Calculated properties

We ran r²SCAN+rVV10 on S2SeTl [P1, no. 1] and found that its density is 5.14 g/cm³, its energy above competing phases is 71 meV/atom and its cohesive energy is 2.92 eV/atom.
We ran vdW-DF-cx on LiNaTe [Pnma, no. 62] and found that its density is 3.55 g/cm³ and its energy above competing phases is -32 meV/atom.
When CuZnW2O8 [P1] is calculated with r²SCAN+U, the density is 7.82 g/cm³ and the energy above competing phases is 5 meV/atom.
We ran DFT (r2SCAN) on CdO5Se2 [C2/c, no. 15] and found that its density is 4.79 g/cm³, its energy above competing phases is -11 meV/atom and its cohesive energy is 3.52 eV/atom.